DFT results

We ran r2SCAN on Na₂Ca(SO₄)₂ (C2/c) and found that its rms displacement along one axis at 298 K (Na) is 0.141 Å, its rms displacement along one axis at 298 K (Ca) is 0.098 Å, its rms displacement along one axis at 298 K (S) is 0.092 Å and its rms displacement along one axis at 298 K (O) is 0.125 Å. When FeTaO₄ (P2/c) is calculated with r²SCAN+U, the rms displacement along one axis at 298 K (Fe) is 0.065 Å, the rms displacement along one axis at 298 K (Ta) is 0.056 Å and the rms displacement along one axis at 298 K (O) is 0.071 Å.